LAK on r²SCAN geometries gives As-doped ZnSe (F-43m, 6.25% of Se sites substituted, 1.4×10²¹ cm⁻³) (periodic neutral impurities, r2SCAN lattice of the undoped host, spin-orbit coupling neglected) (remark: the same calculation in HSE06 missed its lab check) a Moss–Burstein shift from rigid-band doping of the pure host to the same hole concentration of 0.414 eV, a plasma effective mass of holes (undoped host, rigid bands, same carrier density) of 0.741 mₑ and a rigid-band unscreened plasma energy of the pristine host at equal hole density of 1.60 eV.
LAK on r²SCAN geometries gives GaAlAs2 (P-4m2) with Si on 3.12% of the As sites (6.8×10²⁰ cm⁻³) (ordered alloy, periodic array of neutral dopants, at the undoped r2SCAN lattice, no spin-orbit coupling) (remark: the same calculation in HSE06 missed its lab check) a Moss–Burstein shift from rigid-band doping of the pure host to the same hole concentration of 0.220 eV, a plasma effective mass of holes (undoped host, rigid bands, same carrier density) of 0.498 mₑ and a rigid-band unscreened plasma energy of the pristine host at equal hole density of 1.38 eV.
LAK on r²SCAN geometries predicts that CdTe (F-43m) at a substitutional N doping level of 9.0×10²⁰ cm⁻³ (Te-site dopant fraction x = 6.25%) (ordered doping with neutral centers, lattice parameters constrained to undoped r2SCAN+rVV10 values, excluding spin-orbit coupling) (remark: the same calculation in HSE06 missed its lab check) has a Moss–Burstein shift from rigid-band doping of the pure host to the same hole concentration of 0.373 eV, a plasma effective mass of holes (undoped host, rigid bands, same carrier density) of 0.643 mₑ and a rigid-band unscreened plasma energy of the pristine host at equal hole density of 1.39 eV.
TASK on r²SCAN+rVV10 geometries gives 2H-phase MoTe₂ (P63/mmc) with 2% Ta-for-Mo substitution (dopant concentration 2.6×10²⁰ cm⁻³) (layered crystal in bulk form, neutral dopant superlattice, r2SCAN+rVV10 cell parameters of the undoped host, SOC excluded) (remark: the same calculation in HSE06 missed its lab check; the sampled k-points may miss some valleys) an optical gap widening in a charged cell of the undoped host with as many holes and a uniform negative background of 0.057 eV, an optical effective mass m*_opt of the dopant-free host with as many holes and a uniform neutralizing background of 1.10 mₑ and an unscreened free-carrier plasma energy of the dopant-free host under p-type jellium doping to the same carrier concentration of 0.571 eV.
TASK on r²SCAN geometries gives hexagonal wurtzite CdSe (P6₃mc) containing 2.4×10²⁰ In per cm³ on Cd sites, 1.39% of them (ordered doping with neutral centers, lattice parameters constrained to undoped r2SCAN+rVV10 values, excluding spin-orbit coupling) (remark: the same calculation in HSE06 missed its lab check) a rigid-band blue shift of the absorption edge of the undoped host at the same electron density of 0.776 eV, a rigid-band electron optical effective mass of the undoped host at equal carrier density of 0.275 mₑ and an unscreened plasma energy of the undoped host in the rigid-band approximation at the same electron concentration of 1.11 eV.
TASK on r²SCAN+rVV10 geometries gives 2H-phase MoTe₂ (P63/mmc) with 4.17% Ta-for-Mo substitution (dopant concentration 5.4×10²⁰ cm⁻³) (layered crystal in bulk form, neutral dopant superlattice, r2SCAN+rVV10 cell parameters of the undoped host, SOC excluded) (remark: the same calculation in HSE06 missed its lab check; the sampled k-points may miss some valleys) an increase in the optical gap ΔE_g,opt of 0.048 eV.
LAK on r²SCAN geometries predicts that GaSb (F-43m) at a substitutional Se doping level of 2.7×10²⁰ cm⁻³ (Sb-site dopant fraction x = 1.56%) (ordered doping with neutral centers, lattice parameters constrained to undoped r2SCAN+rVV10 values, excluding spin-orbit coupling) (remark: the same calculation in HSE06 missed its lab check) has a rigid-band blue shift of the absorption edge of the undoped host at the same electron density of 0.387 eV, a rigid-band electron optical effective mass of the undoped host at equal carrier density of 0.162 mₑ and an unscreened plasma energy of the undoped host in the rigid-band approximation at the same electron concentration of 1.53 eV.
TASK on r²SCAN geometries predicts that InSb (F-43m) at a substitutional Hg doping level of 4.5×10²⁰ cm⁻³ (In-site dopant fraction x = 3.12%) (ordered doping with neutral centers, lattice parameters constrained to undoped r2SCAN+rVV10 values, excluding spin-orbit coupling) (remark: the same calculation in HSE06 missed its lab check) has an increase in the optical gap ΔE_g,opt of 0.334 eV, a hole optical effective mass of 0.361 mₑ and a bare free-carrier plasmon energy of 1.31 eV.
r2SCAN meta-GGA gives MgZnO₂, Pmc2₁ phase, with 12.5% of Mg replaced by In (2.6 × 10^21 cm^-3) (ordered-alloy model without spin-orbit coupling, periodic arrangement of neutral dopant atoms, undoped bulk r2SCAN cell dimensions) (remark: the same calculation in HSE06 missed its lab check) a rigid-band blue shift of the absorption edge of the undoped host at the same electron density of 1.588 eV, a rigid-band electron optical effective mass of the undoped host at equal carrier density of 0.601 mₑ and an unscreened plasma energy of the undoped host in the rigid-band approximation at the same electron concentration of 2.46 eV.